Task: estimate the LAK on r²SCAN geometries result for a Zn atom (bonded to 4 O; 3.80 Å from the defect) at an O vacancy with one H 4.0 Å away (charge -1; as H on metal; the missing O was bonded to 2 In and 1 Ga; the metals nearest to the vacant site are Zn at 1.7 Å, In at 2.0 Å, In at 2.5 Å, Zn at 3.0 Å and Ga at 3.5 Å) in InGaZnO₄ quenched into the amorphous state at 270 K ps⁻¹ (remark: such values missed their lab check; a learned potential made the glass; it may ionize in a larger cell; metals trap two of the electrons, and in HSE06 such forms are almost never as stable as charge +1).
Answer: ⁶⁷Zn NQCC (C_Q) -13.1 MHz

Task: estimate the LC-ωPBE-D3(BJ)/SMD//B3LYP-D4 result for the aqueous oxidation of the Si-H bond of SiH(CH3)2-H (a cluster model of hydrogen-rich SiC or SiCO) by H2O2 (3 further explicit waters, etchant at 1 mol/L, one-step oxidation) (remark: this method missed its lab check).
Answer: Gibbs energy of activation at 25 °C taken as the largest increase from the reactants or any preceding minimum 166.1 kJ mol⁻¹ and log10 k (Eyring, per bond, k in s⁻¹, 25 °C, 1 M etchant) -16.3

Task: estimate the HSE06 ΔSCF result for an O atom (bonded to 2 Si at 1.57 to 1.68 Å with an angle of 132°; 2.9 Å from the defect's centre; 3.2 Å into the amorphous SiO2 from the interface at the Ga face (0001) of GaN) at an O vacancy (charge +2; 0.7 Å into the amorphous SiO2 from the interface at the Ga face (0001) of GaN) in a stack of SiO2 on the polar faces of GaN (remark: atoms' shifts narrowly missed their lab check; one small model of the interface).
Answer: core-level shift (CLS) of O 1s from its mean binding energy inside the pristine (defect-free) amorphous SiO₂ 2.13 eV

Q: What does r²SCAN+rVV10 give for a wurtzite AlN(0001) capacitor with short-circuited Pt(111) electrodes (8 cation planes thick, fcc Pt strained to fit the film, abrupt single-domain model, with 1/3 N removed for each outermost cation at its top interface) (remark: not checked against measurements; an electrode reconstructed; such voltages were far off in lab checks, mostly with the wrong sign)?
A: The built-in bias from the top-minus-bottom electron barrier difference at zero electric displacement is -1.30 V.

Task: estimate the rev-vdW-DF2 result for an ordered monolayer of the carboxylic acid C13H23F3O2 (R-COOH → RCOO* + H*, R = 12,12,12-trifluorododecyl, H* on a surface anion) on pristine (101̄0) surface of wurtzite ZnO (3.98 molecules/nm², 2 per cell) (remark: this kind of calculation missed its lab check; such changes were mostly too negative).
Answer: ΔΦ (vacuum level shift, no band bending) 0.63 eV

Q: What does DFT-HSE06 give for Ga on Si's site next to S on O's site in alpha-quartz SiO2 (P3221) (in its lowest form at each charge) (remark: depends on the cell's size; not checked against measurements)?
A: The pressure coefficient of the (+1/0) charge transition level with respect to the valence band edge is 258 meV/GPa and the pressure coefficient of E_C − ε(+1/0) is -153 meV/GPa.

Q: What does DFT-r2SCAN give for one impact of a neutral 25 eV Ar atom on Si(110) surface with every top-layer atom capped by a single H (normal incidence, impact parameter 1.30 Å to H (1.2 Å above the top) and 1.31 Å to Si (at the top), slab at 0 K, at the instant of peak force on the projectile) (remark: not checked against measurements; one trajectory, not a mean)?
A: The PE vs. resting slab + distant projectile is 15.15 eV.

Q: What does RPBE//r²SCAN+rVV10 give for the reaction AsH3(g) + CH3* → AsH2* + CH4(g) (exchange with a surface group; the molecule's H atom bonds to the surface group's C atom, and the rest of the molecule stays on the surface) at a surface Al atom on otherwise uncovered (110) surface of AlAs (H bonded to a neighbouring As, A = 1.36 nm² per cell) (remark: not checked against measurements)?
A: The E_ads before reaction (negative = bound) is -0.25 eV, the energy change on going from the separated reactants to the separated products is -0.70 eV, the ΔE_rxn from the separated reactants to the adsorbed products, prior to desorption is -0.52 eV and the desorption energy of the gas-phase product is -0.18 eV.

Task: estimate the PBE0-D3(BJ)/SMD//B3LYP-D4 result for aqueous-phase oxidation by peroxyacetic acid of the Si-Si bond in silicon modeled as a SiF₃-Si(OH)₃ cluster (3 additional explicit water molecules, 1 M etchant, stepwise oxidation) (remark: this method missed its lab check).
Answer: Gibbs energy of activation at 25 °C taken as the largest increase from the reactants or any preceding minimum 22.8 kJ mol⁻¹ and log10 k (Eyring, per bond, k in s⁻¹, 25 °C, 1 M etchant) 8.8

Q: What does rev-vdW-DF2 give for the reaction acac* → CH3C(O)CHC(CH2)O* + H* on Al/Cu-terminated η2-CuAl(001) (axes b < c < a) (acac: acetylacetonate) (remark: this method missed its lab check)?
A: The energy barrier for the surface reaction from the adsorbed initial state is 0.75 eV.

Task: estimate the DFT-HSE06 result for Sc on Al's site next to a vacancy of Al in wurtzite AlN (P63mc) (charge -1, spin 1, about Cs symmetry, nucleus: Sc with 5 N at 1.96 to 2.73 Å, part of the defect, 4.32 Å from the atom with the most spin) (remark: transition-metal guests' couplings missed their lab check).
Answer: isotropic component of the ⁴⁵Sc hyperfine interaction -1.63 MHz and anisotropic hyperfine constant b of ⁴⁵Sc (A∥ = a + 2b) 0.59 MHz

Task: estimate the DFT-HSE06 result for O_i point defect near the interface of a-Al₂O₃ on a-InGa₃Zn₂O₈ (6.9 Å inside a-InGa₃Zn₂O₈ from interface 2, coordinated by 2 O (q = +2) or by 1 Ga and 2 In (q = -2)) (remark: one site in one model; this method missed its lab check).
Answer: (+2/+1) charge transition level above the a-InGa₃Zn₂O₈ VBM 1.20 eV, (+2/+1) charge transition level below the CBM of amorphous InGa₃Zn₂O₈ 1.66 eV, (+2/+1) charge transition level above the a-Al₂O₃ VBM 0.78 eV, (+2/+1) charge transition level below the CBM of amorphous Al₂O₃ 4.65 eV, (+1/0) charge transition level above the a-InGa₃Zn₂O₈ VBM 1.56 eV and (+1/0) charge transition level below the CBM of amorphous InGa₃Zn₂O₈ 1.30 eV